Simulation summary

Crystal & Space group & Case & Method & Remark & Result \\
\hline
monoclinic Li$_{2}$Al$_{2}$SeS$_{3}$ & Pm, #6 & - & DFT (PBE) & - & mean S–neighbor distance (4 nearest neighbors) 2.355 Å; mean Se–neighbor distance (4 nearest neighbors) 2.564 Å \\
Ge (germanium) & - & (001) surface, 7.1 Å film, hydrogen-capped & MS2 & doubtful: it includes the strain energy of another functional's geometry & surface formation energy with respect to the bulk and H$_{2}$ molecules 0.576 J/m^2 \\
C40 NbSi2 & P6422 & (0001) surface, 8.8 Å film & PET-OMAD-S (machine-learned potential) & - & E$_{surf}$ 2.13 J/m^2 \\
orthorhombic GeSiO$_{4}$ & Cmmm, #65 & - & rigid-ion Morse (force field) & - & volume per atom 8.9 Å³ per atom \\
Si (elemental silicon) & - & (111) surface, 12.6 Å film, hydrogen-capped & DFT (PBE) & - & E$_{vac}$ − E$_{VBM}$ 4.79 eV \\
hcp copper(0001) & - & 6.2 Å film & revPBE & doubtful & DOS near E$_{F}$ (about ±0.2 eV) 0.362 states/eV per atom \\
monoclinic BaSrCa$_{2}$F$_{8}$ & P2/m, #10 & - & DFT (PBEsol) & doubtful & directionally averaged hole effective mass (harmonic mean) 3.443 m₀ \\
ZnO (zinc monoxide) & - & (10-10) surface, 11.2 Å film & LDA+U & doubtful: it includes the strain energy of another functional's geometry & E$_{surf}$ 1.16 J/m^2 \\
cubic TiRuAgAl(110) & F-43m, #216 & 4.4 Å film & DFT (PBE) & - & E$_{surf}$ 1.40 J/m^2 \\
orthorhombic Ta$_{2}$O$_{5}$ (ditantalum pentoxide) & Pmmn, #59 & (010) surface, 13.0 Å film & DFT (PBEsol) & - & average distance from each atom to its closest neighbor 1.929 Å; film thickness measured between the outermost atomic centers 11.01 Å; minimum distance between any two atoms 1.880 Å \\
orthorhombic BaZrGe$_{2}$ & Pmn2$_{1}$, #31 & - & DFT (PBE) & doubtful: it includes the strain energy of another functional's geometry & enthalpy of formation -0.48 eV/atom \\
Al3GaSb4 & P-43m & - & revPBE & - & largest normal-mode wavenumber at the simulation cell's Brillouin-zone center 317.7 cm⁻¹; GaSb–AlSb mixing energy (F-43m endmembers as reference) 2.190 meV atom⁻¹ \\
trigonal Al$_{6}$As$_{5}$P(10-10) & P31m, #157 & 6.0 Å film & r2SCAN+D3(BJ)-ATM & - & theoretical E$_{gap}$ 1.41 eV \\
MgAl7 & R-3m & - & MEAM (force field) & - & isotropic shear modulus μ (Hill approximation) 27.93 GPa; polycrystalline Young's modulus (Hill) 74.08 GPa; elastic stiffness constant C$_{11}$ 105.3 GPa; elastic stiffness constant C$_{12}$ 50.69 GPa; elastic stiffness constant C$_{13}$ 53.29 GPa; elastic stiffness constant C$_{33}$ 114.7 GPa \\
orthorhombic Ti$_{4}$W$_{2}$NbMoSi$_{8}$ & Amm2, #38 & - & DFT (PBEsol) & doubtful: it includes the strain energy of another functional's geometry & Ti$_{2}$WMoSi$_{4}$–Ti$_{2}$WNbSi$_{4}$ mixing energy (Pmm2 endmembers as reference) -1.457 meV atom⁻¹ \\
triclinic Ta2ScLaO8 & P1 & nitrogen incorporated on the oxygen sublattice (NO) (site 3 of 8), substitution level 1/16 & DFT (PBEsol) & - & a-axis lattice constant 3.916 Å; lattice parameter b 5.411 Å; c 7.742 Å; average distance from the dopant site to its 2 nearest neighbors 2.035 Å; volume change per atom -0.304 % \\
monoclinic Hf$_{3}$ScGa$_{2}$Al$_{2}$ & C2/m, #12 & - & DFT (PBE) & - & DOS near E$_{F}$ (about ±0.4 eV) 0.758 states/eV per atom; Sc$_{2}$GaAl–Hf$_{2}$GaAl mixing energy (Cmmm endmembers as reference) 17.74 meV atom⁻¹ \\
cubic Laves phase TiCo$_{2}$ & - & - & DFT (PBE) & - & DOS near E$_{F}$ (about ±0.4 eV) 1.405 states/eV per atom \\
orthorhombic Be$_{2}$Mg$_{3}$O$_{5}$ & Imm2, #44 & - & MACE-MPA-0+D3(BJ) (machine-learned potential) & - & elastic-constant Debye temperature T$_{D}$ 687.5 K \\
Zr$_{2}$AlC MAX phase & - & substitutional N on the C site, 1 in 8 & DFT (r2SCAN) & - & energy of substitution -2.07 eV \\
triclinic Re$_{3}$Te$_{2}$Se$_{2}$Br & P-1, #2 & - & PBE+D3(BJ) & - & directionally averaged hole effective mass (harmonic mean) 0.467 m₀ \\
tetragonal AlBN$_{2}$ & P-4m2, #115 & - & DFT (PBEsol) & doubtful: the cell and its end members may not have kept one structure & BN–AlN mixing energy (F-43m endmembers as reference) 335.9 meV atom⁻¹ \\
FeB-type titanium monosilicide(001) & - & 10.0 Å film & DFT (PBE) & - & DOS near E$_{F}$ (about ±0.2 eV) 0.874 states/eV per atom \\
monoclinic Ni$_{2}$Cu$_{3}$(001) & C2/m, #12 & 11.8 Å film & PET-OMat-S (machine-learned potential) & - & E$_{surf}$ 2.40 J/m^2 \\
trigonal Cd$_{2}$AsCl(11-20) & P3m1, #156 & 6.6 Å film & MACE-MPA-0 (machine-learned potential) & - & E$_{surf}$ 0.11 J/m^2 \\
SiGe2C5 & I-42m & - & HSE06@PBE & - & theoretical E$_{gap}$ 1.96 eV \\
monoclinic SnGe$_{3}$Si$_{2}$N$_{8}$ & Pm, #6 & neutral Sn-on-Si antisite (site 1 of 2), 28-atom cell & DFT (PBE) & - & mean outward NN displacement Δr around the defect 0.223 Å; maximum host-atom displacement 0.322 Å \\
InAl2P3 & P3m1 & - & DFT-LDA & - & volume per atom 21.5 Å³ per atom \\
GeSi4C4Sn & Cm & - & optB86b-vdW & doubtful & DOS near E$_{F}$ (about ±0.4 eV) 0.102 states/eV per atom \\
cubic Yb$_{4}$S$_{3}$O & Pm-3m, #221 & - & DFT (PBE) & doubtful & density ρ 8.354 g cm⁻³; average distance from each atom to its closest neighbor 2.714 Å; a-axis lattice constant 5.428 Å; mean O–neighbor distance (6 nearest neighbors) 2.714 Å; mean S–neighbor distance (6 nearest neighbors) 2.714 Å \\
Cd2HgZnTe4 & I-4 & Bi substituting for Hg, 1 in 4 & DFT (PBE) & - & theoretical largest gap near E$_{F}$ 0.495 eV; theoretical energy gap between occupied and unoccupied states 0.000 eV \\
PdBiSb & P-1 & - & DFT-LDA & - & lowest optical phonon frequency at Γ (imaginary shown as negative) 53.04 cm⁻¹ \\